First-principles data

1. EtCOOH adsorbed on amorphous HfO2 with 6.7 OH per nm², 0.84 intact molecules per nm²: ωB97M-V//r²SCAN+rVV10 (remark: not checked against measurements; one small patch, and a learned potential made the glass) E_ads (negative for stable adsorption) -1.51 eV
2. interstitial Al atom in borosilicate glass with a B:Si ratio of 4:15, total charge +1, sample mean over the set of cells: r²SCAN+rVV10 on r²SCAN geometries (remark: not checked against measurements; the glass is a bond-switching model) energy barrier to migrate 10 Å from the most stable site 2.63 eV